beta-InSe, P incorporated on the Se sublattice (P$_{\mathrm{Se}}$), 1 in 16; r2SCAN+D4 (remark: doubtful: it includes the strain energy of another functional's geometry); substitution energy 1.85 eV
Al1 Se2 Tl1 (space group I4/mcm); PET-OMAD-S (machine-learned potential); cell volume per atom 25.3 Å^3/atom
CsAlBr4 (space group Pnma), neutral Br interstitial, 24-atom cell, from the pure elements; DFT (PBEsol); defect formation enthalpy ΔH$_{f}$ 0.33 eV
C4 V1 Zr3 (space group Pm-3m); DFT (r2SCAN); lattice parameter along the a axis 4.597 Å
(110)-oriented Ag1 Li2 Sn1 surface (space group Fm-3m), 8.9 Å film; revPBE (remark: doubtful); DOS near E$_{F}$ (about ±0.2 eV) 0.345 states/eV per atom
Al1 O3 Sc1 (space group R-3); SevenNet-l3i5 (machine-learned potential); Voigt–Reuss–Hill shear modulus 90.38 GPa; aggregate Young's modulus Y (VRH) 234.4 GPa; elastic constant C$_{11}$ 336.4 GPa; elastic constant C$_{12}$ 158.7 GPa; elastic constant C$_{13}$ 110.2 GPa; elastic constant C$_{33}$ 306.3 GPa; vs expt.: Al1 O3 Sc1 (perovskite, Pnma): shear modulus 140 GPa (isotropic aggregate value)
rock-salt CaTe (space group Fm-3m), (001) surface, 18.9 Å film; DFT (r2SCAN) (remark: doubtful: it includes the strain energy of another functional's geometry); E$_{surf}$ 0.34 J m⁻²
Nb1 O3 Sr1 (space group C2/m), F incorporated on the O sublattice (F$_{\mathrm{O}}$) (4-fold site), 1 in 18; DFT (LDA); DOS near E$_{F}$ (about ±0.4 eV) 0.257 states/eV per atom
(100)-oriented Ir1 Te2 surface (space group C2/m), 10.1 Å film; PET-OMat-S (machine-learned potential); E$_{surf}$ 0.52 J m⁻²
Ti2HfCN2 (space group P3m1), Nb substituting for Ti (next to 6 N), under +1% of biaxial strain in the (0001) plane, 25% Nb; DFT (PBE); lattice parameter along the a axis 3.147 Å; cell parameter along the c axis 7.593 Å; mean dopant-site bond length (CN = 6) 2.225 Å; relative change in mean atomic volume 1.113 %
N4 Ti3 Zr1 (space group C2/m), Pb incorporated on the Ti sublattice (Pb$_{\mathrm{Ti}}$) (site 1 of 2), 8.33% Pb; DFT (PBEsol); lattice parameter along the a axis 10.17 Å; lattice constant b 3.093 Å; cell parameter along the c axis 5.379 Å; mean dopant-site bond length (CN = 6) 2.358 Å; relative change in mean atomic volume 4.457 %
Cd2 S1 Se1 (space group P3m1), Ga incorporated on the Cd sublattice (Ga$_{\mathrm{Cd}}$) (next to 1 S and 3 Se), 25% Ga; PBE+D3(BJ); theoretical HOMO-LUMO energy gap ΔE$_{HL}$ 0.000 eV
Sb3GaSeS3Te2 (space group Cm), sheet, 2 layers; HSE06@PBE; theoretical band gap 0.49 eV
Co1 Ge1 Mg1 O4 (space group Imma), neutral Mg-on-Co antisite (Mg$_{\mathrm{Co}}$), 28-atom cell; hybrid DFT (HSE06) (remark: doubtful); theoretical widest DOS gap near the Fermi level E$_{F}$ 3.312 eV
(11-20)-oriented Ba2 S6 Sc1 Ta1 surface (space group R-3), 7.1 Å film; WC; ionization potential (IP) 5.89 eV
Ca6 Ge1 O2 Sn1 (space group Fm-3m); MACE-MPA-0 (machine-learned potential); Voigt–Reuss–Hill shear modulus 45.54 GPa; aggregate Young's modulus Y (VRH) 109.3 GPa; highest Gamma-point phonon wavenumber of the calculated cell 314.6 cm-1; energy of mixing ΔE$_{mix}$ (reference states: Ca$_{3}$SnO and Ca$_{3}$GeO, both in space group Pm-3m) 3.299 meV atom⁻¹; Poisson's ratio (Voigt–Reuss–Hill average) 0.200; longitudinal sound speed in the polycrystalline material 5.961 km/s
(10-10)-oriented Cd1 Mn3 Te4 surface (space group P-3m1), 7.3 Å film; DFT (PBE) (remark: not the ground state); magnetic moment per atom 1.55 μB/atom
Ni1 Si1 V1 (space group F-43m); DFT (PBE); lattice parameter along the a axis 5.481 Å; mass per unit volume 5.554 g/cm3; mean nearest-neighbour distance 2.374 Å; min. internuclear distance 2.374 Å
CaTaFe4 (space group F-43m), Ti substituting for Ta, 1 in 4; DFT (PBEsol) (remark: doubtful); substitution energy -0.45 eV
(100)-oriented Hf1 O4 Ti1 surface (space group I-4m2), 3.9 Å film; DFT (PBE); E$_{surf}$ 0.61 J m⁻²
(110)-oriented alpha-LiBi surface, 4.7 Å film; DFT (PBE); work function Φ 3.45 eV
(10-10)-oriented wurtzite AlAs surface (space group P6$_{3}$mc), 6.9 Å film; revPBE; ionization potential (IP) 5.23 eV; vs expt.: AlAs (F-43m): ionisation energy 6 eV
(100)-oriented Cd2 Se4 Te1 Zn3 surface (space group Imm2), 6.3 Å film; DFT (LDA); theoretical band gap 1.41 eV
In1 Se2 Ta1 (space group P-6m2), Ga incorporated on the In sublattice (Ga$_{\mathrm{In}}$), 11.1% Ga; DFT (PBE); DOS near E$_{F}$ (about ±0.4 eV) 0.451 states/eV per atom